DFT results

- H8KN4Nd (C2/c, No. 15): r²SCAN energy separation between the two highest valence bands 0.02 eV